Task: estimate the MACE-MPA-0 (machine-learned potential) result for L12 FeNi<sub>3</sub> (space group No. 221) (uniaxial strain ∥ [001]: -0.5%).
Answer: strain energy 0.168 meV atom⁻¹ and uniaxial stress (+ tensile, − compressive) -0.960 GPa

Q: What does PBE+D3(BJ) give for trigonal Sn<sub>3</sub>TiS<sub>8</sub> (space group No. 164)?
A: The mean atomic volume is 21.5 Å^3/atom.

Task: estimate the PBEsol result for LaSrAlTiO6 (space group F-43m) (remark: doubtful).
Answer: hole effective mass m<sub>h</sub>* harmonically averaged over directions 1.018 m_e

Q: What does MACE-MPA-0 (machine-learned potential) give for HgZn5S3Se3 (space group P3m1)?
A: The Hill shear modulus is 25.73 GPa, the Young's modulus (Voigt–Reuss–Hill average) is 67.28 GPa, the elastic stiffness coefficient c<sub>11</sub> is 97.85 GPa, the elastic stiffness coefficient c<sub>12</sub> is 39.53 GPa, the elastic stiffness coefficient c<sub>13</sub> is 34.47 GPa and the elastic stiffness coefficient c<sub>33</sub> is 112.0 GPa.